First-principles data

gaseous ZrCl3(OiPr), name: trichloro(isopropoxo)zirconium by ωB97X-D3(BJ) => zero-point energy 2.792 eV
clean TiN(100) surface, MoOCl4 adsorbed, 1.16 nm² cell by transition-state theory on rev-vdW-DF2//r2SCAN+rVV10 (remark: not checked against measurements; the adsorbed molecule has a nearly broken bond) => Arrhenius parameter E_a of molecular desorption at 250 °C 4.94 eV, 150 °C rate constant for desorption as the intact molecule, as log10(k/s⁻¹) -40.3, 250 °C rate constant for desorption as the intact molecule, as log10(k/s⁻¹) -29.1, 350 °C rate constant for desorption as the intact molecule, as log10(k/s⁻¹) -21.4, 450 °C rate constant for desorption as the intact molecule, as log10(k/s⁻¹) -15.9
hydroxylated anatase TiO2(001), with 4.7 terminal OH per nm², reaction OH* + aniline → NHPh* + H2O (surface group's replacement), 1.28 nm² cell by r2SCAN+rVV10 => QTAIM (Bader) charge of the reacting Ti atom at the transition state 2.30 e, QTAIM (Bader) charge of the reacting O atom at the transition state -1.23 e, QTAIM (Bader) charge of the reacting N atom at the transition state -1.29 e, QTAIM (Bader) charge of the reacting H atom at the transition state 0.58 e
OH-terminated amorphous SiO2 (4.1 OH nm⁻²), reaction O-[C4H12NSi]* + Ru(EtCp)2 → O-Ru(EtCp)* + [C4H12NSi]EtCp (Ru(EtCp)2 = bis(ethylcyclopentadienyl)ruthenium) at a full inhibitor layer of bis(dimethylamino)dimethylsilane (bound by SiMe2(NMe2)2 + H* → SiC4H12N* + C2H7N; 2.1 per nm²), 1.45 nm² cell, gas at 10 Pa by transition-state theory on ωB97M-V//r2SCAN+rVV10 (remark: not checked against measurements; from a constrained structure, not a true saddle; one patch of a glass that a learned potential made; the final products' energy is unknown; the slab has a lower form; with estimated vibrations) => log10(net TOF / s⁻¹) at 150 °C, without competing reactions -45.3, log10(net TOF / s⁻¹) at 250 °C, without competing reactions -37.3, log10(net TOF / s⁻¹) at 350 °C, without competing reactions -31.8
amorphous phase of InGaZnO4 (3 K/ps quench), O atom (bonded to 1 In, 1 Ga and 1 Zn at 1.83 to 2.08 Å), defect-free, quenched sample 2 by HSE06 on r2SCAN geometries (remark: such values missed their lab check; a learned potential made the glass) => ¹⁷O C_Q 4.72 MHz
B19 MoRh, (011) top surface, current in that plane and perpendicular to [100], single crystal with fully diffuse surfaces by PBEsol + a Boltzmann size-effect model (remark: not checked against measurements; its bulk resistivity comes from a calculation that missed its lab check; the lattice has imaginary phonons at 295 K in one or more functionals) => 295 K resistivity of a 5 nm-thick film 17.9 micro-ohm cm, 295 K resistivity of a 10 nm-thick film 14.4 micro-ohm cm, 295 K resistivity of a 20 nm-thick film 12.5 micro-ohm cm
adsorbate-free wurtzite ZnO(10-10), reaction Zn* + 2 HCl(g) + CH3CN(g) → Zn vacancy holding 2 H + ZnCl2(CH3CN)(g) at a top Zn atom (originally bonded to 3 O), 1.34 nm² cell by ωB97M-V//r2SCAN+rVV10 (remark: not checked against measurements) => overall energy of reaction per atom etched -1.85 eV
gas-phase reaction Sn(CF3)4 → Sn(CF3)3 + CF3 by a collision-limit estimate on ωB97M(2)//PBE0-D3(BJ) (remark: not checked against measurements) => upper-limit estimate of log10(k_∞ / s⁻¹) at T = 200 °C -8.6, upper-limit estimate of log10(k_∞ / s⁻¹) at T = 300 °C -3.6, upper-limit estimate of log10(k_∞ / s⁻¹) at T = 400 °C -0.1
Ge:Bi (Fd-3m, 3.12 at.% substitutional, N_Bi = 1.4×10²¹ cm⁻³), periodic array of neutral dopants, at the undoped r2SCAN lattice, no spin-orbit coupling, conduction band edge taken at L by TASK on r2SCAN geometries (remark: not checked against measurements; the sampled k-points may miss some valleys) => penetration of the Fermi level into the conduction band of the impurity-free host with as many electrons in a uniform positive background 0.553 eV
interstitial C near the interface of SiO2 on the polar faces of 4H-SiC, 0.5 Å into the 4H-SiC from interface 1, the Si face, (0001), of 4H-SiC against SiO2, bonded to 2 C + 1 Si at charge +2, bonded to 1 C + 3 Si at charge -2 by TASK (remark: one site in one model; a lower state of another sort isn't counted; its depth differs with its charge; the same calculation in HSE06 missed its lab check) => effective correlation energy U_eff at charge state -1 0.96 eV
reaction Cu(acac)2* → Cu(acac)* + acac* on Al-terminated θ-CuAl2(001) precovered with 10.9 O per nm², 1.83 nm² cell, acac: acetylacetonate by harmonic transition-state theory on optB88-vdW//rev-vdW-DF2 (remark: the same calculation in rev-vdW-DF2 missed its lab check on clean surfaces' barriers; the surface itself rearranges; a bond is so stretched that an adsorbate may be little more than its pieces; the layer rearranges into a higher form than its reference, and a lower one may exist; an adsorbed state may be short-lived; the layer has a lower arrangement that the search missed; counts from the reactant's rearranged layer; the top may be too high, as its layer is in a higher form than the reactant's; only an estimate, as no saddle converged; further bonds break past the saddle) => log10 of the reverse rate constant in s⁻¹ at 300 °C, per site at unit coverages -7.6
GaN (P63mc), ordered alloy with Al on 1 of 2 Ga sites, wurtzite structure, neutral GaAlN2 cell of symmetry P3m1, Al fills whole (0001) planes, in tension along [0001], other stresses relaxed by PBEsol => true tensile stress σ at ε = 1% 3.44 GPa, true tensile stress σ at ε = 2.5% 8.61 GPa, true tensile stress σ at ε = 5% 17.1 GPa, true tensile stress σ at ε = 7.5% 24.7 GPa, true tensile stress σ at ε = 10% 31.2 GPa, true tensile stress σ at ε = 12.5% 35.7 GPa
one F atom replacing one O atom in amorphous Ga-Zn oxide (Ga:Zn atomic ratio 1:1), at an O site originally bonded to Ga at 1.92 Å, Ga at 1.96 Å, Zn at 2.00 Å, Zn at 2.21 Å, Fermi level at the conduction band minimum, against ½F2 and ½O2 by HSE06 (relaxed in HSE06) (remark: a learned potential made the glass; not checked against measurements; one site in one model; the ion has left its site, so it's more like an interstitial near a neutral vacancy) => ΔE_f (charge -1) 0.68 eV
tetragonal (P42/nmc) HfO2 with La on 6.25% of the cation sites and Ta on 6.25% of the cation sites, stress-free, one quasi-random Hf28La2Ta2O64 cell by PBEsol (remark: not checked against measurements; the tetragonal cell is distorted, and is tetragonal only on average) => ε_∞ (mean) 5.19
SiF2I2* → SiFI2* + F* step on the Si-terminated RhSi(011) slab (MnP prototype, axes b < a < c) by optB88-vdW//rev-vdW-DF2 (remark: not checked against measurements) => energy of reaction with all species adsorbed separately -1.35 eV
OH-terminated amorphous HfO2 (6.7 OH nm⁻²), full inhibitor layer of butyl(dimethylamino)dimethylsilane (bound by SiMe2(nBu)(NMe2) + H* → SiC6H15* + C2H7N), 1.19 nm² cell, 2.5 molecules per nm² by optB88-vdW//r2SCAN+rVV10 (remark: r2SCAN+rVV10 missed its lab check on layers' densities and losses; one patch of a glass that a learned potential made) => mean per-molecule reaction energy (ΔE) -1.28 eV, re-adsorption reaction energy of the least strongly bound molecule -1.13 eV
reactant complex of the gas-phase oxidative addition Ru(chd)(CO)2 + NH3 → RuH(NH2)(chd)(CO)2, singlet; chd: 1,3-cyclohexadiene by PW6B95-D3(BJ)//ωB97X-D3(BJ) (remark: not checked against measurements) => H_rel (298 K, separated reactants as zero) -87.0 kJ/mol
O atom loss from gaseous POI2 to form PI2 by ωB97M-V//ωB97X-D3(BJ) (remark: not checked against measurements) => bond strength (BDE, 0 K) 4.85 eV
chlorine at the Σ7 (321)[-111] symmetric tilt grain boundary in fcc copper, one solute atom per 0.96 nm² by RPBE (remark: only its sign in r2SCAN was checked against measurements) => Rice-Wang strengthening energy per solute atom (positive = strengthening, negative = embrittling), solute left at its as-cleaved site -2.46 eV
gas-phase reaction Sb(vinyl)3 → Sb(vinyl)2 + vinyl by CCSD(T)//PBE0-D3(BJ) (remark: not checked against measurements) => bond-breaking enthalpy at 298 K 267.9 kJ/mol
gas-phase reaction TeMe2 → TeMe + Me by a collision-limit estimate on ωB97M(2)//PBE0-D3(BJ) (remark: not checked against measurements; spin-orbit coupling is treated only roughly) => upper-limit estimate of log10(k_∞ / s⁻¹) at T = 200 °C -7.2, upper-limit estimate of log10(k_∞ / s⁻¹) at T = 300 °C -2.9, upper-limit estimate of log10(k_∞ / s⁻¹) at T = 400 °C 0.1
the gas-phase dissociation W(CO)4(PF3)⁺ → W(CO)4⁺ + PF3 by ωB97M-V//ωB97X-D3(BJ) (remark: not checked against measurements; far from the other functionals) => energy of dissociation at 0 K 1.63 eV
W(110) with 0.9 I per nm² on its terrace, etch step *WI3 + *I → WI4(g) (the W is an adatom, and takes I from the terrace), 1.13 nm² cell by rev-vdW-DF2//r2SCAN+rVV10 (remark: not checked against measurements; the initial surface has a lower form) => ΔE_r to the lowest-energy adsorbed product found 0.29 eV
an isolated pair of neutral H and Zr atoms, lowest electronic state found, head-on collision, by centre-of-mass energy by scalar-relativistic MP2 (remark: not checked against measurements) => internuclear separation at closest approach for E = 1000 eV 0.1811 Å, internuclear separation at closest approach for E = 3000 eV 0.0960 Å